Simulation summary

r²SCAN run on trigonal CaAl2Si2 (P-3m1) finished: absorption of a small sphere in water (400 to 700 nm) = 5.0 μm²/μm³, absorption of a small sphere in water (700 to 1350 nm) = 0.90 μm²/μm³
r²SCAN run on La3IrAl3Sn2 (P-62m) finished: absorption of a small sphere in water (400 to 700 nm) = 11 μm²/μm³, absorption of a small sphere in water (700 to 1350 nm) = 3.7 μm²/μm³
r²SCAN run on YScMg6 (P4/mmm) finished: absorption of a small sphere in water (400 to 700 nm) = 19 μm²/μm³, absorption of a small sphere in water (700 to 1350 nm) = 4.8 μm²/μm³
r²SCAN+rVV10 run on orthorhombic Nb2NiSe5 (Cmcm) finished: absorption of a small sphere in water (400 to 700 nm) = 15 μm²/μm³, absorption of a small sphere in water (700 to 1350 nm) = 4.7 μm²/μm³
r²SCAN run on tetragonal Nb5Cr4Fe (P4/mmm) finished: absorption of a small sphere in water (400 to 700 nm) = 8.4 μm²/μm³, absorption of a small sphere in water (700 to 1350 nm) = 4.4 μm²/μm³
r²SCAN run on monoclinic Hf8C3N4 (C2/m) finished: absorption of a small sphere in water (400 to 700 nm) = 24 μm²/μm³, absorption of a small sphere in water (700 to 1350 nm) = 6.3 μm²/μm³
r²SCAN run on BaMg2PtAl (P4/mmm) finished: absorption of a small sphere in water (400 to 700 nm) = 14 μm²/μm³, absorption of a small sphere in water (700 to 1350 nm) = 4.7 μm²/μm³
r²SCAN run on L12 Fe3Pt (Pm-3m) finished: absorption of a small sphere in water (400 to 700 nm) = 15 μm²/μm³, absorption of a small sphere in water (700 to 1350 nm) = 4.9 μm²/μm³
r²SCAN run on cubic Ti3Al2O (P4132) finished: absorption of a small sphere in water (400 to 700 nm) = 15 μm²/μm³, absorption of a small sphere in water (700 to 1350 nm) = 5.3 μm²/μm³
r²SCAN run on tetragonal TiMoZn2 (P4/mmm) finished: absorption of a small sphere in water (400 to 700 nm) = 10 μm²/μm³, absorption of a small sphere in water (700 to 1350 nm) = 4.5 μm²/μm³
r²SCAN run on rhombohedral YMg2Au4Sn (R-3m) finished: absorption of a small sphere in water (400 to 700 nm) = 14 μm²/μm³, absorption of a small sphere in water (700 to 1350 nm) = 4.2 μm²/μm³
r²SCAN run on orthorhombic Ti3SnO (Cmcm) finished: absorption of a small sphere in water (400 to 700 nm) = 16 μm²/μm³, absorption of a small sphere in water (700 to 1350 nm) = 5.2 μm²/μm³
r²SCAN run on Hf2Ir2Au (P4/mbm) finished: absorption of a small sphere in water (400 to 700 nm) = 15 μm²/μm³, absorption of a small sphere in water (700 to 1350 nm) = 5.6 μm²/μm³
r²SCAN run on tetragonal NH4AgCl3 (P-4m2) finished: absorption of a small sphere in water (400 to 700 nm) = 16 μm²/μm³, absorption of a small sphere in water (700 to 1350 nm) = 43 μm²/μm³
r²SCAN run on cubic NbFe2Ru (F-43m) finished: absorption of a small sphere in water (400 to 700 nm) = 9.8 μm²/μm³, absorption of a small sphere in water (700 to 1350 nm) = 3.5 μm²/μm³
r²SCAN run on hexagonal CaPd12 (P6/mmm) finished: absorption of a small sphere in water (400 to 700 nm) = 17 μm²/μm³, absorption of a small sphere in water (700 to 1350 nm) = 4.2 μm²/μm³